Computed values

Within DFT-PBEsol, Ca<sub>2</sub>Pt<sub>2</sub>In in C2/c (r2SCAN structure, axes b < c < a) is found to have an average Fermi velocity of 4.95 ×10⁵ m/s.

Within DFT-r2SCAN, Hf<sub>2</sub>CuSb<sub>3</sub> in P-4m2 (r2SCAN structure) is found to have an average Fermi velocity of 5.70 ×10⁵ m/s.

PbTaSe<sub>2</sub> in P-6m2 (r2SCAN structure) was studied in LAK (remark: the lattice has imaginary phonons at 295 K in one or more functionals), where its average Fermi velocity equals 7.86 ×10⁵ m/s.

WGe<sub>2</sub> in Pnma (r2SCAN structure, axes b < a < c) was studied in DFT-r2SCAN, where its average Fermi velocity equals 4.06 ×10⁵ m/s.

Within DFT-HSE06, SrCd<sub>2</sub>Ga<sub>2</sub> in I4/mmm (r2SCAN structure) is found to have an average Fermi velocity of 10.6 ×10⁵ m/s.

Within r2SCAN + spin-orbit coupling, Ti<sub>2</sub>Sn<sub>3</sub> in Cmce (r2SCAN structure, axes a < c < b) is found to have an average Fermi velocity of 3.38 ×10⁵ m/s.

MgCu2-type BaPt<sub>2</sub> (r2SCAN structure) was studied in DFT-r2SCAN, where its average Fermi velocity equals 4.74 ×10⁵ m/s.

Ni3CdN in Pm-3m (r2SCAN structure) was studied in r2SCAN + spin-orbit coupling, where its average Fermi velocity equals 3.43 ×10⁵ m/s.

Ca<sub>3</sub>Pb in Pm-3m (r2SCAN structure) was studied in r2SCAN + spin-orbit coupling (remark: its Fermi surface is small, so slight doping could change this greatly; it has a gap, or nearly one, in some functional, so may be no metal; the lattice has imaginary phonons at 295 K in one or more functionals), where its average Fermi velocity equals 3.56 ×10⁵ m/s.

Within DFT-HSE06, A15 Mo<sub>3</sub>Si in Pm-3n (r2SCAN structure) is found to have an average Fermi velocity of 7.61 ×10⁵ m/s.

Within LAK, LaTiGe3 in P63/mmc (r2SCAN structure) is found to have an average Fermi velocity of 5.40 ×10⁵ m/s.

Within DFT-PBEsol, HfRuSb in F-43m (r2SCAN structure) is found to have an average Fermi velocity of 3.50 ×10⁵ m/s.

La7Pt3 in P63mc (r2SCAN structure) was studied in r2SCAN + spin-orbit coupling, where its average Fermi velocity equals 1.82 ×10⁵ m/s.

Lu<sub>3</sub>Pd<sub>2</sub>Ga<sub>9</sub> in Immm (r2SCAN structure, axes a < b < c) was studied in LAK, where its average Fermi velocity equals 6.49 ×10⁵ m/s.

Within DFT-HSE06, MoP<sub>2</sub> in Cmc2<sub>1</sub> (r2SCAN structure, axes a < c < b) is found to have an average Fermi velocity of 4.38 ×10⁵ m/s.

Within r2SCAN + spin-orbit coupling, Pt5SiSb in P4/mmm (r2SCAN structure) is found to have an average Fermi velocity of 4.30 ×10⁵ m/s.

CaIr<sub>3</sub>Si<sub>7</sub> in R-3c (r2SCAN structure) was studied in DFT-r2SCAN, where its average Fermi velocity equals 4.10 ×10⁵ m/s.

C40 TaSi<sub>2</sub> (r2SCAN structure) was studied in DFT-HSE06, where its average Fermi velocity equals 6.18 ×10⁵ m/s.

YNiAl4 in Cmcm (r2SCAN structure, axes a < c < b) was studied in DFT-r2SCAN, where its average Fermi velocity equals 6.50 ×10⁵ m/s.

Within DFT-PBEsol, Li<sub>2</sub>PtH<sub>2</sub> in Immm (r2SCAN structure, axes a < b < c) is found to have an average Fermi velocity of 10.2 ×10⁵ m/s.

B20 PdGa (r2SCAN structure) was studied in LAK, where its average Fermi velocity equals 7.35 ×10⁵ m/s.

Within LAK, LiB in P6<sub>3</sub>/mmc (r2SCAN structure) (remark: the lattice has imaginary phonons at 295 K in one or more functionals) is found to have an average Fermi velocity of 8.70 ×10⁵ m/s.

Nb<sub>4</sub>CuSi in P4/mcc (r2SCAN structure) was studied in DFT-r2SCAN, where its average Fermi velocity equals 2.91 ×10⁵ m/s.

TiIrSi in Pnma (r2SCAN structure, axes b < a < c) was studied in r2SCAN + spin-orbit coupling, where its average Fermi velocity equals 2.13 ×10⁵ m/s.

La<sub>2</sub>NiGa<sub>10</sub> in I4/mmm (r2SCAN structure) was studied in r2SCAN + spin-orbit coupling, where its average Fermi velocity equals 6.82 ×10⁵ m/s.

Ca<sub>2</sub>In in Pnma (r2SCAN structure, axes b < a < c) was studied in DFT-HSE06, where its average Fermi velocity equals 3.99 ×10⁵ m/s.

Y2Au2Sn in P42/mnm (r2SCAN structure) was studied in DFT-r2SCAN, where its average Fermi velocity equals 5.87 ×10⁵ m/s.

Within DFT-r2SCAN, famatinite-type Cu<sub>3</sub>SbSe<sub>4</sub> (r2SCAN structure) is found to have an average Fermi velocity of 3.56 ×10⁵ m/s.

alpha-PdBi<sub>2</sub> (r2SCAN structure, axes b < c < a) was studied in DFT-HSE06, where its average Fermi velocity equals 9.07 ×10⁵ m/s.

Within r2SCAN + spin-orbit coupling, TaNiP<sub>2</sub> in Pnma (r2SCAN structure, axes b < a < c) is found to have an average Fermi velocity of 4.18 ×10⁵ m/s.

Within DFT-HSE06, D022 NbPd3 in I4/mmm (r2SCAN structure) is found to have an average Fermi velocity of 6.88 ×10⁵ m/s.

Pt<sub>2</sub>In<sub>3</sub> in P-3m1 (r2SCAN structure) was studied in LAK, where its average Fermi velocity equals 11.5 ×10⁵ m/s.